We ran transition-state theory on RPBE//r2SCAN+rVV10 on the etch step (*O)2Si(OH)2 + HCl(g) → (*O)SiCl(OH)2 + *OH (HCl breaking the Si-O back bond) on amorphous SiO2 with 4.1 OH per nm² (at a site where one Si atom starts bonded to O at 1.60, O at 1.63, O at 1.64, O at 1.64 Å, 1.45 nm² cell) (remark: r2SCAN+rVV10 missed its lab check on barriers; one patch of a glass that a learned potential made; one site of one small amorphous model; the surface is metastable, as it has a lower form) and found that its log10 of the rate of crossing the barrier in s⁻¹ (from the gas at 1 Torr, per free site, 25 °C) is -24.5, its log10 of the rate of crossing the barrier in s⁻¹ (from the gas at 1 Torr, per free site, 250 °C) is -13.0 and its log10 of the rate of crossing the barrier in s⁻¹ (from the gas at 1 Torr, per free site, 600 °C) is -6.8.

When the reaction N-SiH2Cl* + N2H4 → N-SiH2(NHNH2)* + HCl (co-reactant's ligand exchange; following N-H* + SiH2Cl2 → N-SiH2Cl* + HCl; the grafted Si is bonded to one NH of the surface) on β-Si3N4(0001) with 6.0 NH2 and 6.0 NH per nm² (1.50 nm² cell) is calculated with transition-state theory on RPBE//r2SCAN+rVV10 (remark: r2SCAN+rVV10 missed its lab check on barriers; the products lie above the transition state), the log10 of the rate of crossing the barrier in s⁻¹ (from the gas at 1 Torr, per free site, 100 °C) is -10.5, the log10 of the rate of crossing the barrier in s⁻¹ (from the gas at 1 Torr, per free site, 200 °C) is -8.2, the log10 of the rate of crossing the barrier in s⁻¹ (from the gas at 1 Torr, per free site, 300 °C) is -6.7 and the log10 of the rate of crossing the barrier in s⁻¹ (from the gas at 1 Torr, per free site, 400 °C) is -5.6.

When the reaction GeH4(g) → GeH3* + H* (dissociative adsorption) at the two atoms of one dimer (bare Si and bare Si) on 2×1-reconstructed clean Si(001) (periodic surface cell, 2.36 nm²) is calculated with transition-state theory on HSE06-D3(BJ)//r2SCAN+rVV10 (remark: r2SCAN+rVV10 missed its lab check on barriers), the log10 of the rate of crossing the barrier in s⁻¹ (from the gas at 1 Torr, per free site, 400 °C) is 3.9, the log10 of the rate of crossing the barrier in s⁻¹ (from the gas at 1 Torr, per free site, 600 °C) is 3.7, the log10 of the rate of crossing the barrier in s⁻¹ (from the gas at 1 Torr, per free site, 800 °C) is 3.7, the log10 of the rate of crossing the barrier in s⁻¹ (from the gas at 1 Torr, per free site, 1000 °C) is 3.6, the log10 of the rate constant of crossing the barrier in s⁻¹ (from the adsorbed state, 400 °C) is 9.8 and the log10 of the rate constant of crossing the barrier in s⁻¹ (from the adsorbed state, 600 °C) is 10.3.

When the ligand transfer F* + Al(CH3)3 → CH3* + AlF(CH3)2, which hands CH3 to a top Hf atom (originally bonded to 5 F and 3 O) on fluorinated (-111) surface of monoclinic HfO2 with 18.3 F atoms per nm² (1.31 nm^2 surface supercell) is calculated with transition-state theory on rev-vdW-DF2//r2SCAN+rVV10 (remark: r2SCAN+rVV10 missed its lab check on barriers; a higher saddle may lie on the way; the products lie above the transition state; the starting site has a lower form; the surface is metastable, as it has a lower form), the log10 of the rate of crossing the barrier in s⁻¹ (from the gas at 1 Torr, per free site, 150 °C) is 1.2, the log10 of the rate of crossing the barrier in s⁻¹ (from the gas at 1 Torr, per free site, 250 °C) is 0.8, the log10 of the rate of crossing the barrier in s⁻¹ (from the gas at 1 Torr, per free site, 350 °C) is 0.6, the log10 of the rate constant of crossing the barrier in s⁻¹ (from the adsorbed state, 150 °C) is 7.1, the log10 of the rate constant of crossing the barrier in s⁻¹ (from the adsorbed state, 250 °C) is 8.0 and the log10 of the rate constant of crossing the barrier in s⁻¹ (from the adsorbed state, 350 °C) is 8.5.

When the reaction SiH3(g) + H* → SiH4(g) (abstraction by a radical) at a surface Si atom at a step's edge on H-covered 4H-SiC(000-1) with bilayer steps (2.62 nm² cell) is calculated with transition-state theory on ωB97M-V//r2SCAN+rVV10 (remark: r2SCAN+rVV10 missed its lab check on barriers; a barrierless path may exist), the log10 of the rate of crossing the barrier in s⁻¹ (from the gas at 1 Torr, per free site, 1100 °C) is 4.4 and the log10 of the rate of crossing the barrier in s⁻¹ (from the gas at 1 Torr, per free site, 1350 °C) is 4.5.

We ran transition-state theory on HSE06-D3(BJ)//r2SCAN+rVV10 on the etch step (*Ge)(*GeH)(*Si)Si(OH) + H2O(g) → (*Ge)(*GeH)Si(OH)2 + *SiH (H2O breaking the Si-Si back bond) on (2×1) Si0.5Ge0.5(100) with one hydrogen atom chemisorbed on each atom of the surface dimers (reactant geometry at Si: r(Si–O) = 1.66, r(Si–Si) = 2.36, r(Si–Ge) = 2.40 and 2.47 Å, scissile bond 2.36 Å, A_cell = 1.22 nm²) (remark: r2SCAN+rVV10 missed its lab check on barriers; one random arrangement of the alloy) and found that its log10 of the rate of crossing the barrier in s⁻¹ (from the gas at 1 Torr, per free site, 25 °C) is -16.9, its log10 of the rate of crossing the barrier in s⁻¹ (from the gas at 1 Torr, per free site, 250 °C) is -8.8, its log10 of the rate of crossing the barrier in s⁻¹ (from the gas at 1 Torr, per free site, 600 °C) is -4.4, its log10 of the rate constant of crossing the barrier in s⁻¹ (from the adsorbed state, 25 °C) is -14.5, its log10 of the rate constant of crossing the barrier in s⁻¹ (from the adsorbed state, 250 °C) is -3.4 and its log10 of the rate constant of crossing the barrier in s⁻¹ (from the adsorbed state, 600 °C) is 2.6.

When the reaction PH3(g) + H* → PH2* + H2(g) (exchange with a surface group; the two bonds swap partners) at a surface Ge atom on hydrogen-passivated germanium (001) surface with 2×1 periodicity (periodic surface cell, 2.56 nm²) is calculated with transition-state theory on HSE06-D3(BJ)//r2SCAN+rVV10 (remark: not checked against measurements), the log10 of the rate of crossing the barrier in s⁻¹ (from the gas at 1 Torr, per free site, 300 °C) is -13.1, the log10 of the rate of crossing the barrier in s⁻¹ (from the gas at 1 Torr, per free site, 400 °C) is -10.6, the log10 of the rate of crossing the barrier in s⁻¹ (from the gas at 1 Torr, per free site, 500 °C) is -8.8, the log10 of the rate constant of crossing the barrier in s⁻¹ (from the adsorbed state, 300 °C) is -6.3, the log10 of the rate constant of crossing the barrier in s⁻¹ (from the adsorbed state, 400 °C) is -3.5 and the log10 of the rate constant of crossing the barrier in s⁻¹ (from the adsorbed state, 500 °C) is -1.5.

When the ligand transfer F* + HI → I* + HF, which hands I to a top Zr atom (originally bonded to 6 F) on beta-ZrF4 (100) (1.54 nm^2 surface supercell) is calculated with transition-state theory on r2SCAN+rVV10 (remark: this method missed its lab check on barriers; a lower path may exist; the products lie above the transition state), the log10 of the rate of crossing the barrier in s⁻¹ (from the gas at 1 Torr, per free site, 150 °C) is 1.1, the log10 of the rate of crossing the barrier in s⁻¹ (from the gas at 1 Torr, per free site, 250 °C) is 1.2, the log10 of the rate of crossing the barrier in s⁻¹ (from the gas at 1 Torr, per free site, 350 °C) is 1.4, the log10 of the rate constant of crossing the barrier in s⁻¹ (from the adsorbed state, 150 °C) is 4.8, the log10 of the rate constant of crossing the barrier in s⁻¹ (from the adsorbed state, 250 °C) is 6.2 and the log10 of the rate constant of crossing the barrier in s⁻¹ (from the adsorbed state, 350 °C) is 7.2.

We ran transition-state theory on RPBE//r2SCAN+rVV10 on the etch step SF6(g) → 3 F (each on 2 Ag) + SF3 (near the surface, with no covalent bond to it), where the SF3 is held as a cation (SF6 breaking its S-F bond) on bare Ag(111) (1.15 nm² cell) (remark: not checked against measurements; a structure isn't fully relaxed) and found that its log10 of the rate of crossing the barrier in s⁻¹ (from the gas at 1 Torr, per free site, 25 °C) is -4.8, its log10 of the rate of crossing the barrier in s⁻¹ (from the gas at 1 Torr, per free site, 250 °C) is -0.8 and its log10 of the rate of crossing the barrier in s⁻¹ (from the gas at 1 Torr, per free site, 600 °C) is 1.6.

When the ligand transfer F* + HCl → Cl* + HF, which hands Cl to a top Hf atom (originally bonded to 6 F) on HfF4(100) facet (1.52 nm^2 surface supercell) is calculated with transition-state theory on RPBE//r2SCAN+rVV10 (remark: r2SCAN+rVV10 missed its lab check on barriers; the products lie above the transition state), the log10 of the rate of crossing the barrier in s⁻¹ (from the gas at 1 Torr, per free site, 150 °C) is -3.9, the log10 of the rate of crossing the barrier in s⁻¹ (from the gas at 1 Torr, per free site, 250 °C) is -2.7 and the log10 of the rate of crossing the barrier in s⁻¹ (from the gas at 1 Torr, per free site, 350 °C) is -1.9.

When the ligand transfer O* + TiF4 → O-TiF3* + F*, which hands F to a top Mo atom (originally bonded to 6 O) on pristine α-MoO3(010) (1.29 nm^2 surface supercell) is calculated with transition-state theory on rev-vdW-DF2//r2SCAN+rVV10 (remark: not checked against measurements; a lower path may exist; the slab may be too thin), the log10 of the rate of crossing the barrier in s⁻¹ (from the gas at 1 Torr, per free site, 150 °C) is -7.2, the log10 of the rate of crossing the barrier in s⁻¹ (from the gas at 1 Torr, per free site, 250 °C) is -5.6, the log10 of the rate of crossing the barrier in s⁻¹ (from the gas at 1 Torr, per free site, 350 °C) is -4.5, the log10 of the rate constant of crossing the barrier in s⁻¹ (from the adsorbed state, 150 °C) is 1.5, the log10 of the rate constant of crossing the barrier in s⁻¹ (from the adsorbed state, 250 °C) is 3.5 and the log10 of the rate constant of crossing the barrier in s⁻¹ (from the adsorbed state, 350 °C) is 4.9.

We ran transition-state theory on r2SCAN+rVV10 on the ligand transfer F* + SiHCl(CH3)2 → H* + SiFCl(CH3)2, which hands H to a top In atom (originally bonded to 3 O and 3 F) on F-covered bixbyite In2O3(111) with 3.4 F atoms per nm² (1.78 nm^2 surface supercell) (remark: this method missed its lab check on barriers) and found that its log10 of the rate of crossing the barrier in s⁻¹ (from the gas at 1 Torr, per free site, 150 °C) is -5.0, its log10 of the rate of crossing the barrier in s⁻¹ (from the gas at 1 Torr, per free site, 250 °C) is -4.0, its log10 of the rate of crossing the barrier in s⁻¹ (from the gas at 1 Torr, per free site, 350 °C) is -3.2, its log10 of the rate constant of crossing the barrier in s⁻¹ (from the adsorbed state, 150 °C) is 1.6, its log10 of the rate constant of crossing the barrier in s⁻¹ (from the adsorbed state, 250 °C) is 3.7 and its log10 of the rate constant of crossing the barrier in s⁻¹ (from the adsorbed state, 350 °C) is 5.1.

We ran transition-state theory on r2SCAN+rVV10 on the reaction AsH3(g) → AsH2* + H* (dissociative adsorption; AsH2 goes to the In atom and H to the P atom) at two bonded surface atoms (bare In and bare P) on clean (110) surface of InP (slab area 1.47 nm² per cell) (remark: this method missed its lab check on barriers) and found that its log10 of the rate of crossing the barrier in s⁻¹ (from the gas at 1 Torr, per free site, 400 °C) is -0.4, its log10 of the rate of crossing the barrier in s⁻¹ (from the gas at 1 Torr, per free site, 550 °C) is 0.2, its log10 of the rate of crossing the barrier in s⁻¹ (from the gas at 1 Torr, per free site, 700 °C) is 0.7, its log10 of the rate constant of crossing the barrier in s⁻¹ (from the adsorbed state, 400 °C) is 5.0, its log10 of the rate constant of crossing the barrier in s⁻¹ (from the adsorbed state, 550 °C) is 6.3 and its log10 of the rate constant of crossing the barrier in s⁻¹ (from the adsorbed state, 700 °C) is 7.3.

When the reaction SiH4(g) + Cl* → H* + SiH3Cl(g) (exchange with a surface group; the two bonds swap partners) at a surface Sn atom next to Ge on Cl-covered Ge(001)-2×1 (2.56 nm² cell) is calculated with transition-state theory on rev-vdW-DF2//r2SCAN+rVV10 (remark: not checked against measurements), the log10 of the rate of crossing the barrier in s⁻¹ (from the gas at 1 Torr, per free site, 300 °C) is -6.8, the log10 of the rate of crossing the barrier in s⁻¹ (from the gas at 1 Torr, per free site, 400 °C) is -5.4 and the log10 of the rate of crossing the barrier in s⁻¹ (from the gas at 1 Torr, per free site, 500 °C) is -4.3.

We ran transition-state theory on rev-vdW-DF2//r2SCAN+rVV10 on the reaction N-H* + WF6 → N-WF5* + HF (first ligand exchange) on AlN(10-10), with one NH2 on each top Al and one H on each top N (0.93 nm² cell) (remark: r2SCAN+rVV10 missed its lab check on barriers; other bonds change too) and found that its log10 of the rate of crossing the barrier in s⁻¹ (from the gas at 1 Torr, per free site, 200 °C) is 4.0, its log10 of the rate of crossing the barrier in s⁻¹ (from the gas at 1 Torr, per free site, 300 °C) is 3.4, its log10 of the rate of crossing the barrier in s⁻¹ (from the gas at 1 Torr, per free site, 400 °C) is 3.0, its log10 of the rate constant of crossing the barrier in s⁻¹ (from the adsorbed state, 100 °C) is 4.2, its log10 of the rate constant of crossing the barrier in s⁻¹ (from the adsorbed state, 200 °C) is 6.2 and its log10 of the rate constant of crossing the barrier in s⁻¹ (from the adsorbed state, 300 °C) is 7.4.

When the etch step *Al + *OH + HF(g) → *Al-F + H2O(g) (HF turning OH into H2O) on α-Al2O3(0001) hydroxylated to a bridging OH coverage of 15.3 nm⁻² (1.37 nm^2 surface supercell) is calculated with transition-state theory on HSE06-D3(BJ)//r2SCAN+rVV10 (remark: not checked against measurements; a lower path may exist), the log10 of the rate of crossing the barrier in s⁻¹ (from the gas at 1 Torr, per free site, 250 °C) is -7.6, the log10 of the rate of crossing the barrier in s⁻¹ (from the gas at 1 Torr, per free site, 600 °C) is -3.3, the log10 of the rate constant of crossing the barrier in s⁻¹ (from the adsorbed state, 25 °C) is -19.6, the log10 of the rate constant of crossing the barrier in s⁻¹ (from the adsorbed state, 250 °C) is -5.4 and the log10 of the rate constant of crossing the barrier in s⁻¹ (from the adsorbed state, 600 °C) is 2.1.